Calculated properties

rutile tin dioxide, N replacing O neighboring an O vacancy, charge +1, atom: Sn with 1 N at 1.99 Å and 4 O at 1.99 to 2.07 Å, 2.0 Å from the defect by r2SCAN ΔSCF (remark: such values missed their lab check, which had only other elements) => Sn 3d core-electron binding energy shift (ΔCEBE) relative to the pristine lattice 0.31 eV, initial-state term of ΔE_B(Sn 3d) (defective minus perfect crystal) 0.48 eV, final-state relaxation contribution to the Sn 3d BE shift from the perfect-lattice value -0.17 eV
tetragonal tin monoxide, oxygen–tin divacancy, charge 0, atom: Sn with 4 O at 2.13 to 2.47 Å, 4.3 Å from the defect by HSE06 ΔSCF on r2SCAN geometries (remark: such values missed their lab check, which had only other elements) => Sn 3d core-electron binding energy shift (ΔCEBE) relative to the pristine lattice 0.13 eV
IGZO [P2/m], Sn replacing Ga neighboring the O self-interstitial, Ga and Zn ordered in rows, charge -1, atom: Sn with 6 O at 1.93 to 2.17 Å, part of the defect by PBEsol ΔSCF on r2SCAN geometries (remark: such values missed their lab check, which had only other elements) => Sn 3d XPS chemical shift vs. Sn on the Ga site (q = +1) -1.56 eV
wurtzite GaN [P63mc], F on N's site next to Sn on Ga's site, charge +1, atom: Sn with 3 N at 2.12 Å and 1 F at 2.75 Å, part of the defect by PBEsol ΔSCF on r2SCAN geometries (remark: such values missed their lab check, which had only other elements) => Sn 3d XPS chemical shift vs. Sn on the Ga site (q = +1) -1.04 eV
baddeleyite-type hafnia, Al replacing Hf neighboring Sn replacing Hf, charge -1, atom: Sn with 7 O at 2.04 to 2.60 Å, part of the defect by HSE06 ΔSCF on r2SCAN geometries (remark: such values missed their lab check, which had only other elements) => Sn 3d XPS chemical shift vs. Sn on the Hf site (q = 0) -0.10 eV
alpha-quartz silica [P3_221], B replacing Si neighboring Sn replacing Si, charge -1, atom: Sn with 4 O at 1.89 to 1.95 Å, part of the defect by HSE06 ΔSCF on r2SCAN geometries (remark: such values missed their lab check, which had only other elements) => Sn 3d XPS chemical shift vs. Sn on the Si site (q = 0) -1.18 eV
bixbyite indium(III) oxide [Ia-3], Sn replacing In neighboring an In vacancy, charge -2, on the In site with 6 O at 2.18 Å and the In site with 6 O at 2.13 to 2.23 Å, atom: Sn with 6 O at 2.01 to 2.20 Å, part of the defect by HSE06 ΔSCF on r2SCAN geometries (remark: such values missed their lab check, which had only other elements) => Sn 3d XPS chemical shift vs. Sn on the In site (q = +1) -1.16 eV
diamond (carbon), substitutional Sn dopant neighboring the H interstitial, charge +1, atom: Sn with 7 C at 1.88 to 2.57 Å, part of the defect by HSE06 ΔSCF on r2SCAN geometries (remark: such values missed their lab check, which had only other elements) => Sn 3d XPS chemical shift vs. Sn on the C site (q = 0) 1.87 eV
a-Al2O3-coated SnO(001), Sn atom (bonded to 4 O at 2.17 to 2.25 Å; 6.5 Å into the SnO from the interface) in a stack by HSE06 ΔSCF on HSE06+D3(BJ) geometries (remark: atoms' shifts narrowly missed their lab check; one small model of the interface) => Sn 3d XPS peak shift toward higher binding energy from the average position inside the SnO -0.02 eV
diamond cubic Si [Fd-3m], Sn on Si's site next to interstitial Na, charge +1, atom: Sn with 4 Si at 2.52 to 2.62 Å and 1 Na at 2.83 Å, part of the defect by PBEsol ΔSCF on r2SCAN geometries (remark: such values missed their lab check, which had only other elements; one k-point can split like atoms by about 0.3 eV) => Sn 3d XPS chemical shift vs. Sn on the Si site (q = 0) 0.37 eV